{"compound": "amorphous SiO2 with 4.1×10¹⁴ OH/cm²", "system": "reaction O-H* + Hf(NMe2)4 → O-Hf(NMe2)3* + HNMe2 (Hf(NMe2)4 = tetrakis(dimethylamido)hafnium) at a full inhibitor layer of benzotriazole (bound by benzotriazole + OH* → C6H4N3* + H2O; 2.1 per nm²), 10 Pa gas pressure, 1.45 nm² cell", "method": "transition-state theory on HSE06-D3(BJ)//r2SCAN+rVV10", "remark": "not checked against measurements; one patch of a glass that a learned potential made; the slab has a lower form; with estimated vibrations", "Arrhenius activation energy of the reaction from the adsorbed state (250 °C) [eV]": 0.67, "log10 of the rate constant of the reaction from the adsorbed state in s⁻¹ (250 °C)": 4.1, "log10 of the reverse rate constant in s⁻¹ (250 °C)": -3.7, "Arrhenius activation energy of desorption of the gaseous product (250 °C) [eV]": 0.46, "log10 of the rate constant of desorption of the gaseous product in s⁻¹ (250 °C)": 11.7, "log10 of the reaction probability per collision (250 °C)": -7.0}